Computed values

Q: What does PBEsol give for the (010) surface of In2Te (space group C2/m) (10.9 Å film)?
A: The surface energy is 0.3 J m⁻².

Q: What does r2SCAN give for Ga-site In (site 2 of 2) in tetragonal Rh₄CuZnGa₂ (space group P4/mmm, no. 123) (1 in 8)?
A: The lattice constant a is 4.230 Å, the cell parameter along the c axis is 5.992 Å, the ⟨dNN⟩ (dopant site, 8-fold coordination) is 2.663 Å and the ΔV_atom/V_atom is 1.503 %.

Q: What does HSE06 give for orthorhombic Cs₂PdH₂(001) (space group Pnnm, no. 58) (16.3 Å film)?
A: The theoretical bandgap is 2.3 eV.

Task: estimate the r2SCAN result for cubic Tl₂ReCl₆(111) (space group Fm3̄m, no. 225) (11.2 Å film) (remark: not the ground state).
Answer: surface energy 0.1 J m⁻²

Q: What does HSE06 give for Mg-site In in tetragonal MgMoRh₂ (space group P4/mmm, no. 123) (1 in 8)?
A: The D(E) averaged from about 0.4 eV below to about 0.4 eV above EF is 0.492 states/eV per atom.

Q: What does PBEsol give for monoclinic NiLi₆ (space group C2/m, no. 12)?
A: The lattice constant a is 7.665 Å, the unit cell dimension b is 4.432 Å, the cell parameter along the c axis is 6.947 Å, the theoretical density is 1.520 g/cm^3, the average nearest-neighbour interatomic distance is 2.531 Å and the average distance d_avg from Ni to the 8 nearest atoms is 2.659 Å.

Q: What does r2SCAN give for orthorhombic Sr₂CaNAs (space group Imma, no. 74)?
A: The lattice constant a is 7.169 Å, the unit cell dimension b is 9.440 Å and the cell parameter along the c axis is 7.266 Å.

Task: estimate the PBEsol result for tetragonal Cs₃ReO₄(100) (space group I4̄2m, no. 121) (10.1 Å film).
Answer: surface energy 0.3 J m⁻²

Q: What does PET-OMat-S (machine-learned potential) give for Bi-site In in monoclinic La₄Bi₂AsN₂ (space group C2/m, no. 12) (1 in 6)?
A: The substitution energy is 0.5 eV.

Task: estimate the r2SCAN+SOC result for Sc5RhPd4 (space group P4/mmm).
Answer: D(E) averaged from about 0.4 eV below to about 0.4 eV above EF 0.626 states/eV per atom

Task: estimate the r2SCAN result for the (001) surface of LaZrCu (space group Cmcm) (4.9 Å film).
Answer: average nearest-neighbour interatomic distance 2.841 Å, separation of the film's two opposite outermost atomic planes 2.859 Å and shortest nearest-neighbor distance 2.827 Å

Task: estimate the HSE06+D3(BJ) result for a nanosheet of trigonal Pd₂Te₂SeS (space group P3m1, no. 156) (2 layers) (remark: doubtful).
Answer: WF 6.2 eV